Simulation summary

ordered Si₀.₅Ge₀.₅ (No. 164) by WC → calculated electronic band gap 0.39 eV; vs measured: Si0.5Ge0.5 (alloy, amorphous): optical gap 1.45 eV (film, hydrogenated a-Si,Ge:H, about 50 at.% Ge, glow discharge, Tauc plot)
K6NCl3 (Fm-3m) by PBE+D3 → calculated electronic band gap 0.00 eV